Compound; Case; Method; Remark; Result
aminated m-HfO2(001) with 3.8 bridging NH2/nm² and 3.8 bridging OH/nm²; "Co atom (in C7H5CoO2; bonded to 7 C) of reacted CoCp(CO)2 (turned into C7H7CoNO2 (with NH2 from the slab, on Hf)), coverage 0.95 per nm²"; HSE06 ΔSCF on r2SCAN+rVV10 geometries; "not checked against measurements; the surface is metastable, as it has a lower form; other products may be lower; less sure for a transition metal in a compound"; shift in Co 2p3/2 binding energy relative to 7-fold C-coordinated Co in gaseous dicarbonyl(cyclopentadienyl)cobalt -2.30 eV
antiparallel bilayer of Bi2Te3 with its upper layer shifted 1/6 of the cell's long diagonal from AbCaB BaCbA stacking; sites lettered from the bottom, anions in capitals, AbCaB CbAcB is at 1/3; r2SCAN+rVV10; not checked against measurements; "energy relative to AbCaB CbAcB stacking 87.74 meV per unit cell; spacing of the atomic planes bounding the van der Waals gap 3.651 Å; potential step ΔV (upper minus lower vacuum) 6.4 mV"